Computed values

compound; space group; theory; result
Cs2KYAs2; Ibam; r²SCAN+rVV10; ΔH_f -0.9 eV/atom
MgSc2SnO6 (magnesium scandium tin oxide); No. 146; r2SCAN; "principal component of the electric field gradient at the magnesium site 0.54 ×10²¹ V/m²; quadrupole asymmetry parameter for magnesium 0.00; absolute value of the nuclear quadrupole coupling constant of magnesium 2.62 MHz; position of the highest-frequency peak in the magnesium NQR spectrum 0.785 MHz; principal component of the electric field gradient at the tin site 2.28 ×10²¹ V/m²; quadrupole asymmetry parameter for tin 0.00"
C16H38N4O4; No. 2; r²SCAN+rVV10; "C 2p electron count per atom (filled states) 2.9; carbon 2p band centre (filled states only, valence band top at zero) -3.81 eV; H 1s electron count per atom (filled states) 0.7; hydrogen 1s band centre (filled states only, valence band top at zero) -4.52 eV; O 2p electron count per atom (filled states) 4.8; oxygen 2p band centre (filled states only, valence band top at zero) -2.82 eV"
intermetallic Pd3Ag2Sn; No. 65; r2SCAN; "plasma energy ħω_p 5.62 eV; v_F,rms 9.02 ×10⁵ m/s; λ × ρ_0 14.6 ×10⁻¹⁶ Ω m²; ħω_p,min 4.45 eV; max. plasma freq. 7.03 eV; ρ_0λ along the best axis 9.72 ×10⁻¹⁶ Ω m²"
intermetallic Ti2AgAu; No. 99; r2SCAN; "unscreened Drude plasma frequency ħω_p 3.85 eV; lowest of the three principal unscreened plasma energies 2.89 eV; lowest plasmon energy ħω_pl 12.25 eV; −ε_1/ε_2 at 633 nm 0.17; solar absorptivity of the opaque material 43 %; light transmittance τ_v of a 10 nm layer 20 %"
Cs3KOs2O8 (cesium potassium osmium oxide); No. 164; HSE06; calculated electronic band gap 2.5 eV
MnNiZn2; I4/mmm; r2SCAN; "bandwidth of hyperbolic dispersion 0.00 eV; average interband ε₂ between 800 and 2500 nm 17"
Sb4P6Se18; No. 14; r²SCAN+rVV10; "rigidity modulus 13.1 GPa; Young modulus 32.8 GPa; Poisson's ratio ν 0.25; density 4.64 g cm⁻³; bulk modulus (K) 21.3 GPa; universal elastic anisotropy index 0.44"
Ba3Sc2NbO9 (barium scandium niobium oxide); No. 164; r2SCAN; "bulk resistivity times mean free path along the axis where the product is largest 191 ×10⁻¹⁶ Ω m²; transport spin polarization -100 %"
K2PbHgF8 (potassium lead mercury fluoride); No. 10; HSE06; "calculated E_g^dir 4.64 eV; calculated E_gap with SO coupling 4.39 eV; calculated min. direct gap (incl. SOC) 4.55 eV"
RbCaYBr6 (rubidium calcium yttrium bromide); No. 163; r²SCAN+rVV10 shifted to the HSE06 gap; "photon energy at which the direct absorption coefficient reaches 1 μm⁻¹ 5.82 eV; calculated absorption onset relative to the band gap 0.02 eV; photon energy at which the direct absorption coefficient reaches 10 μm⁻¹ 5.91 eV; α_dir(589 nm) 0.00 per μm; η_max of an ideal 0.5 μm thick solar cell (direct transitions only) 0.0 %"
InBiSeS2; No. 11; r²SCAN+rVV10; "effective mass of electrons in the layer plane 0.38 m_e; conduction-band density-of-states effective mass 0.59 m_e; N_C (300 K) 1.1e+19 per cm³; energy separation between the two lowest conduction bands 0.47 eV; effective mass of holes 0.94 m_e; hole effective mass parallel to the layers 0.92 m_e"